First-principles data

Q: What does transition-state theory on rev-vdW-DF2//r²SCAN+rVV10 give for Si2Cl6 adsorbed on a full inhibitor layer of aniline (bound by aniline → C6H6N* + ½ H2; 2.0 per nm²) on bare W(110) (1.48 nm² cell) (remark: not checked against measurements; with estimated vibrations)?
A: The Arrhenius activation energy of molecular desorption (400 °C) is 2.09 eV, the log10 of the rate constant of molecular desorption in s⁻¹ (250 °C) is -2.5, the log10 of the rate constant of molecular desorption in s⁻¹ (400 °C) is 2.0 and the log10 of the rate constant of molecular desorption in s⁻¹ (550 °C) is 4.8.

Q: What does B2GP-PLYP-D3(BJ)//ωB97X-D3(BJ) give for the gas-phase dissociation RuCpEt → RuCp + C2H5 (remark: not checked against measurements)?
A: The bond dissociation energy at 0 K is 3.20 eV.

Task: estimate the r2SCAN result for the 10 non-hydroxyl O atoms (those within 4 Å of the defect) at interstitial H (charge +1; as a hydroxyl; nearest metals Zn at 2.4 Å, Ga at 2.5 Å, In at 2.8 Å, In at 2.9 Å and Zn at 2.9 Å) in amorphous form of InGaZnO4 (remark: not checked against measurements; a learned potential made the glass; includes a lasting rearrangement of the glass; without the cell's charged background, about 0.2 eV higher per unit of positive charge).
Answer: mean initial-state O 1s binding-energy shift (relative to the same atoms without the defect) 0.08 eV

Q: What does r²SCAN+rVV10//rev-vdW-DF2 give for the reaction cyclo[C(CH2CH3)CH2CH2CHCH]* → EtCpH* + H* on Ru(0001) (EtCpH: 1-ethylcyclopentadiene) (remark: not checked against measurements)?
A: The reaction energy (each species adsorbed separately) is -0.46 eV.

Q: What does detailed balance with unit sticking on RPBE//rev-vdW-DF2 give for Si/Ti-terminated Ti5Si3(0001) with adsorbed TiI4 (remark: the same calculation in rev-vdW-DF2 missed its lab check on binding energies; its magnetic state may differ from rev-vdW-DF2's; the program warned about an electronic state; some starts fell apart, so it may be short-lived)?
A: The log10 of the desorption rate constant in s⁻¹ (200 °C) is 0.8, the log10 of the desorption rate constant in s⁻¹ (300 °C) is 3.7 and the log10 of the desorption rate constant in s⁻¹ (400 °C) is 5.7.

Q: What does r²SCAN + harmonic transition-state theory give for diffusion of interstitial H in cubic vanadium [Im-3m] (tunneling neglected, 1 bar H2, assuming a dilute solution and no compound formation) (remark: this method missed its lab check on activation energies; run without spin, though r2SCAN would give the crystal moments; rough, as the barrier is comparable to kT; beyond the dilute limit, so only a formal value)?
A: The log10 of the permeability in atoms/(m s) (100 °C) is 23.7, the log10 of the permeability in atoms/(m s) (400 °C) is 21.7 and the log10 of the permeability in atoms/(m s) (800 °C) is 20.8.

Task: estimate the PBEsol result for a perovskite SrTiO3 supercell of 4 formula units with 2 Sr replaced by La and another 1 Sr removed (lowest arrangement found, stress-free, space group Amm2, pseudocubic axes a ≤ b ≤ c, single domain at 0 K and fixed strain) (remark: the same calculation in r2SCAN+rVV10 missed its lab check; the cell is polar, so this may be a frozen ferroelectric's response; omits the quantum motion that keeps real SrTiO3 non-polar).
Answer: permittivity between fields of ±1 MV/cm (along a) 192, polarization induced by 1 MV/cm (along a) 16.88 μC/cm² and energy density stored at 1 MV/cm (along a) 6.61 J/cm³

Task: estimate the transition-state theory on rev-vdW-DF2//r²SCAN+rVV10 result for the reaction O-H* + WCl5 → O-WCl4* + HCl at a full inhibitor layer of acetic acid (bound by AcOH + OH* → C2H3O2* + H2O; 5.4 per nm²), less one molecule per cell, on amorphous Al2O3 with 7.2 OH per nm² (1.11 nm² cell, gas at 10 Pa) (remark: not checked against measurements; from a constrained structure, not a true saddle; one patch of a glass that a learned potential made; the reference layer relaxed to a lower form; the slab has a lower form; with estimated vibrations).
Answer: log10 of the net rate per site in s⁻¹, ignoring competing reactions (250 °C) -17.6, log10 of the net rate per site in s⁻¹, ignoring competing reactions (400 °C) -13.8 and log10 of the net rate per site in s⁻¹, ignoring competing reactions (550 °C) -11.3